r2SCAN predicts that ordered Mg0.5Zn0.5O (space group R-3m) has an electron density-of-states effective mass of 0.51 m_0, an effective density of states in the conduction band at 300 K of 9e+18 per cm³, an effective hole mass of 2.2 m_0, a valence band DOS mass of 4.2 m_0, an effective density of states in the valence band at 300 K of 2.2e+20 per cm³ and a valence-band separation E_v1 − E_v2 of 0.00 eV.
r2SCAN+rVV10 predicts that C8H4N2S2 (space group P21/c) has an electron density-of-states effective mass of 14 m_0, an effective density of states in the conduction band at 300 K of 1.2e+21 per cm³, an E_CB2 − E_CB1 of 0.00 eV, an effective hole mass of 2.9 m_0, a valence band DOS mass of 4.3 m_0 and an effective density of states in the valence band at 300 K of 2.2e+20 per cm³.
r2SCAN predicts that TbScS3 (space group Pnma) has an electron density-of-states effective mass of 2.5 m_0, an effective density of states in the conduction band at 300 K of 9.7e+19 per cm³, an E_CB2 − E_CB1 of 0.00 eV, an effective hole mass of 0.65 m_0, a valence band DOS mass of 0.86 m_0 and an effective density of states in the valence band at 300 K of 2e+19 per cm³.
r2SCAN predicts that K2Np(PO4)2 (space group P-3) has an electron density-of-states effective mass of 23 m_0, an effective density of states in the conduction band at 300 K of 2.8e+21 per cm³, an energy of the next same-spin conduction band above the lowest conduction band of 0.07 eV, an effective hole mass of 43 m_0, a valence band DOS mass of 24 m_0 and an effective density of states in the valence band at 300 K of 3e+21 per cm³.
r2SCAN predicts that Na5LiCl6 (space group C2/m) has an electron density-of-states effective mass of 0.42 m_0, an effective density of states in the conduction band at 300 K of 6.8e+18 per cm³, an E_CB2 − E_CB1 of 1.67 eV, an effective hole mass of 3.0 m_0, a valence band DOS mass of 6.5 m_0 and an effective density of states in the valence band at 300 K of 4.2e+20 per cm³.
r2SCAN+rVV10 gives C7H9N3O2 (space group P-1) an electron density-of-states effective mass of 3.5 m_0, an effective density of states in the conduction band at 300 K of 1.6e+20 per cm³, an E_CB2 − E_CB1 of 0.46 eV, an effective hole mass of 8.5 m_0, a valence band DOS mass of 14 m_0 and an effective density of states in the valence band at 300 K of 1.3e+21 per cm³.
r2SCAN gives ordered Ga0.5Al0.5N (space group P3m1) an electron density-of-states effective mass of 0.25 m_0, an effective density of states in the conduction band at 300 K of 3.1e+18 per cm³, an E_CB2 − E_CB1 of 2.77 eV, an effective hole mass of 1.6 m_0, a valence band DOS mass of 2.7 m_0 and an effective density of states in the valence band at 300 K of 1.1e+20 per cm³.
r2SCAN+rVV10 predicts that C16H28N2NiO10S4 (space group P-1) has an electron density-of-states effective mass of 2.7 m_0, an effective density of states in the conduction band at 300 K of 1.1e+20 per cm³, an E_CB2 − E_CB1 of 0.84 eV, an effective hole mass of 23 m_0, a valence band DOS mass of 12 m_0 and an effective density of states in the valence band at 300 K of 1.1e+21 per cm³.
r2SCAN+U gives CsMn(HSO4)(SO4)·2H2O (space group P1) an electron density-of-states effective mass of 0.32 m_0, an effective density of states in the conduction band at 300 K of 4.5e+18 per cm³, an energy of the next same-spin conduction band above the lowest conduction band of 1.72 eV, an E_CBM(opposite spin) − E_CBM of 0.20 eV, an effective hole mass of 10 m_0 and a valence band DOS mass of 7.9 m_0.
r2SCAN gives cupric arsenate (space group P-1) an electron density-of-states effective mass of 6.4 m_0, an effective density of states in the conduction band at 300 K of 4.1e+20 per cm³, an energy of the next same-spin conduction band above the lowest conduction band of 0.00 eV, an effective hole mass of 5.0 m_0, a valence band DOS mass of 9.6 m_0 and an effective density of states in the valence band at 300 K of 7.4e+20 per cm³.
r2SCAN gives KEu(SO4)2 (space group P-3m1) an electron density-of-states effective mass of 4.6 m_0, an effective density of states in the conduction band at 300 K of 2.4e+20 per cm³, an E_CBM(opposite spin) − E_CBM of 4.01 eV, an effective hole mass of 7.7 m_0, a valence band DOS mass of 9.8 m_0 and an effective density of states in the valence band at 300 K of 7.7e+20 per cm³.
r2SCAN predicts that NaLiLa2S4 (space group Imma) has an electron density-of-states effective mass of 0.92 m_0, an effective density of states in the conduction band at 300 K of 2.2e+19 per cm³, an E_CB2 − E_CB1 of 0.00 eV, an effective hole mass of 2.4 m_0, a valence band DOS mass of 6.7 m_0 and an effective density of states in the valence band at 300 K of 4.3e+20 per cm³.
r2SCAN+rVV10 predicts that CsK3Cu2As2 (space group Pm) has an electron density-of-states effective mass of 0.41 m_0, an effective density of states in the conduction band at 300 K of 6.5e+18 per cm³, an E_CB2 − E_CB1 of 0.63 eV, an effective hole mass of 4.5 m_0, a valence band DOS mass of 6.3 m_0 and an effective density of states in the valence band at 300 K of 4e+20 per cm³.
r2SCAN+rVV10 gives Cs4CuAuAs2 (space group C2/m) an electron density-of-states effective mass of 0.66 m_0, an effective density of states in the conduction band at 300 K of 1.4e+19 per cm³, an E_CB2 − E_CB1 of 0.88 eV, an effective hole mass of 1.5 m_0, a valence band DOS mass of 1.5 m_0 and an effective density of states in the valence band at 300 K of 4.4e+19 per cm³.
r2SCAN gives cupric phosphate (space group P-3m1) an electron density-of-states effective mass of 10 m_0, an effective density of states in the conduction band at 300 K of 8.2e+20 per cm³, an energy of the next same-spin conduction band above the lowest conduction band of 0.07 eV, an E_CBM(opposite spin) − E_CBM of 2.80 eV, an effective hole mass of 2.8 m_0 and a valence band DOS mass of 2.0 m_0.
r2SCAN+rVV10 predicts that BaLaAuSeS2 (space group Cmcm) has an electron density-of-states effective mass of 1.6 m_0, an effective density of states in the conduction band at 300 K of 4.9e+19 per cm³, an E_CB2 − E_CB1 of 0.03 eV, an effective hole mass of 0.99 m_0, a valence band DOS mass of 1.2 m_0 and an effective density of states in the valence band at 300 K of 3.2e+19 per cm³.
r2SCAN+rVV10 predicts that Cs3NaU3S8 (space group R-3m) has an electron density-of-states effective mass of 6.0 m_0, an effective density of states in the conduction band at 300 K of 3.7e+20 per cm³, an energy of the next same-spin conduction band above the lowest conduction band of 0.02 eV, an E_CBM(opposite spin) − E_CBM of 0.87 eV, an effective hole mass of 11 m_0 and a valence band DOS mass of 8.4 m_0.
r2SCAN+rVV10 gives CdInAsS (space group R3m) an electron density-of-states effective mass of 0.067 m_0, an effective density of states in the conduction band at 300 K of 4.3e+17 per cm³, an E_CB2 − E_CB1 of 1.31 eV, an effective hole mass of 0.45 m_0, a valence band DOS mass of 1.1 m_0 and an effective density of states in the valence band at 300 K of 2.8e+19 per cm³.
r2SCAN+rVV10 predicts that NaAuUSe3 (space group Cmcm) has an electron density-of-states effective mass of 5.9 m_0, an effective density of states in the conduction band at 300 K of 3.6e+20 per cm³, an energy of the next same-spin conduction band above the lowest conduction band of 0.03 eV, an effective hole mass of 2.3 m_0, a valence band DOS mass of 2.8 m_0 and an effective density of states in the valence band at 300 K of 1.1e+20 per cm³.
r2SCAN+rVV10 gives C13H8BrNOS (space group P21) an electron density-of-states effective mass of 12 m_0, an effective density of states in the conduction band at 300 K of 1.1e+21 per cm³, an E_CB2 − E_CB1 of 0.00 eV, an effective hole mass of 9.4 m_0, a valence band DOS mass of 10 m_0 and an effective density of states in the valence band at 300 K of 8.3e+20 per cm³.
r2SCAN+rVV10 gives Fr5AgO2Te (space group P4/mmm) an electron density-of-states effective mass of 0.42 m_0, an effective density of states in the conduction band at 300 K of 6.9e+18 per cm³, an E_CB2 − E_CB1 of 1.29 eV, an effective hole mass of 1.8 m_0, a valence band DOS mass of 7.5 m_0 and an effective density of states in the valence band at 300 K of 5.2e+20 per cm³.
r2SCAN+rVV10 predicts that BiSbSe3 (space group Pnma) has an electron density-of-states effective mass of 0.46 m_0, an effective density of states in the conduction band at 300 K of 7.9e+18 per cm³, an E_CB2 − E_CB1 of 0.00 eV, an effective hole mass of 0.85 m_0, a valence band DOS mass of 3.1 m_0 and an effective density of states in the valence band at 300 K of 1.4e+20 per cm³.
r2SCAN+rVV10 predicts that Ca2TeBr2 (space group P-3m1) has an electron density-of-states effective mass of 1.4 m_0, an effective density of states in the conduction band at 300 K of 4.2e+19 per cm³, an E_CB2 − E_CB1 of 1.33 eV, an effective hole mass of 1.1 m_0, a valence band DOS mass of 2.8 m_0 and an effective density of states in the valence band at 300 K of 1.2e+20 per cm³.
r2SCAN predicts that RaCu2O4 (space group I41/a) has an electron density-of-states effective mass of 22 m_0, an effective density of states in the conduction band at 300 K of 2.5e+21 per cm³, an E_CB2 − E_CB1 of 0.00 eV, an effective hole mass of 5.5 m_0, a valence band DOS mass of 17 m_0 and an effective density of states in the valence band at 300 K of 1.8e+21 per cm³.